First-principles data

bare TiN(100) surface, reaction RuCp2 → C10H9Ru* + H* (by C-H scission, on the surface's metal atoms; RuCp2 = bis(cyclopentadienyl)ruthenium) at a full inhibitor layer of butanethiol (bound by BuSH → C4H9S* + ½ H2; 5.6 per nm²), less one molecule per cell,, A = 1.78 nm² per cell
functional: optB88-vdW//r2SCAN+rVV10
remark: not checked against measurements; from a constrained structure, not a true saddle; the reference layer relaxed to a lower form
ETS − E(separated reactants): 3.61 eV
transition-state energy relative to the adsorbed state: 4.27 eV
ΔE‡ shift of the TS level by the inhibitor (inhibited − uninhibited, best site on each): 2.93 eV

(101)-oriented α-cristobalite SiO2 with surface concentrations of 2.4 × 10¹⁴ OSi(CH3)3/cm² and 2.4 × 10¹⁴ OH/cm², C atom (in a molecule with no bond to the surface; bonded to 3 H and C; one of 2 alike) of intact adsorbed iPrOH, coverage = 0.61/nm2
functional: r2SCAN on r2SCAN+rVV10 geometries
remark: one of several forms of this termination
ground-state QTAIM charge of C: 0.21 e
final-state partial charge on C from Bader analysis, including the charge of the core hole: -1.11 e
gain in QTAIM electron population of the adsorbate due to the core hole (exaggerates the charge transfer): 0.07
peak-to-peak variation of the initial-state carbon 1s shift among like atoms: 0.05 eV

gaseous GaCl3(PH3), name: trichloro(phosphine)gallium
functional: binary-encounter-Bethe (BEB) theory on Hartree-Fock orbitals with an ωB97M-V threshold
remark: not checked against measurements
total electron-impact ionization cross section at 12 eV: 0.135 Å²
total electron-impact ionization cross section at 15 eV: 2.02 Å²
total electron-impact ionization cross section at 20 eV: 5.95 Å²
total electron-impact ionization cross section at 30 eV: 11.2 Å²
total electron-impact ionization cross section at 50 eV: 15.3 Å²
total electron-impact ionization cross section at 70 eV: 16.1 Å²

ethylenediamine-assisted reaction SiF3-OSiH3 + H2O (aq, Si-O cleavage, SiO2 cluster model), 3 additional explicit H₂O, etchant at 1 mol L⁻¹, associative reaction path
functional: PBE0-D3(BJ)/SMD//B3LYP-D4
remark: this method missed its lab check; no saddle was found, so a constrained structure stands in for it; in ωB97M-V/SMD it lies below a neighboring minimum, so is no barrier from that side
activation free energy ΔG‡ from the isolated reactants to TS1 at 25 °C (H transfer with formation of the Si-O bond): 29.5 kJ mol⁻¹

one Cs adatom on free-standing monolayer h-BN with a four-atom hole (one N and its three neighbours) whose 6 rim atoms are replaced by O
functional: r2SCAN+rVV10
remark: not checked against measurements
activation energy for penetration of the sheet from the site where it lands: 1.72 eV

the aqueous cleavage of the Si-Si bond of Si(SiH3)2(OH)-SiH3 (a cluster model of silicon) by acid hydrolysis with H3O⁺, 3 further explicit waters, etchant at 1 mol/L, direct path with no adduct
functional: r2SCAN-D4/SMD//B3LYP-D4
remark: this method missed its lab check; probably too high, as the hydronium must stay beside the bond
ΔG(separated reactants → reactant complex) at 25 °C: 24.8 kJ mol⁻¹
ΔGTS vs. isolated reactants (Si–O formation + Si–Si scission + 3 H transfers, T = 25 °C): 158.2 kJ mol⁻¹
free energy of the product complex with respect to the isolated reactants at 25 °C: -38.5 kJ mol⁻¹

the gas-phase reaction WPhCl5 → WCl5 + Ph
functional: a collision-limit estimate on CCSD(T)//PBE0-D3(BJ)
remark: not checked against measurements; spin-orbit coupling is treated only roughly
common logarithm of an upper bound on the high-pressure-limit rate constant in s⁻¹ at 200 °C: 3.8
common logarithm of an upper bound on the high-pressure-limit rate constant in s⁻¹ at 300 °C: 6.5
common logarithm of an upper bound on the high-pressure-limit rate constant in s⁻¹ at 400 °C: 8.4

fragmentation of LiH into lithium and hydrogen atoms in the vapor phase
functional: ωB97M-V//ωB97X-D3(BJ)
remark: not checked against measurements
dissociation energy at 0 K: 2.50 eV

O_i defect in amorphous In-Ga-Zn oxide, cation ratio In:Ga:Zn = 10:1:1, at a site where it rests at charge 0 as a peroxide ion, with O bonded to Ga at 1.86 Å, In at 2.40 Å, and O bonded to Zn at 2.19 Å, In at 2.20 Å, In at 2.22 Å
functional: HSE06
remark: a learned potential made the glass; not checked against measurements, and a related check on crystals missed; the RPA puts such levels lower in energy; one site in one model
E_CBM - E(0/2−): 0.91 eV

amorphous Si2N2O functionalized with NH2 at 1.7/nm², OH at 3.4/nm² and NH at 3.4/nm², reaction N-H* + Ru(tmm)(CO)3 → N-Ru(CO)3(tmm·H)* (Ru(tmm)(CO)3 = tricarbonyl(trimethylenemethane)ruthenium), 1.18 nm² periodic slab, gas held at 10 Pa
functional: transition-state theory on optB88-vdW//r2SCAN+rVV10
remark: r2SCAN+rVV10 missed its lab check on sticking probabilities; a lower path may exist; its edge-sharing tetrahedra may be unusually reactive; one patch of a glass that a learned potential made; the product can fall back, so it assumes a further step that takes 1 s; the slab has a lower form; with estimated vibrations
log10 of the net rate per site in s⁻¹ at 150 °C, ignoring competing reactions: -15.5
log10 of the net rate per site in s⁻¹ at 250 °C, ignoring competing reactions: -15.3
log10 of the net rate per site in s⁻¹ at 350 °C, ignoring competing reactions: -15.0
log10 of the net rate per site in s⁻¹ at 450 °C, ignoring competing reactions: -14.9

F on S's site in free-standing monolayer 1T-PtS2
functional: HSE06
remark: such sites, shapes and spins missed their lab check
shortest F–Pt interatomic distance at charge -1: 2.02 Å
Bader charge of F for the defect in charge state -1: -0.68 e

rhombohedral perovskite KNbO3
functional: DD-PBE0 on r2SCAN+rVV10 geometries
remark: one mode may be slightly unstable
theoretical electronic band gap: 3.73 eV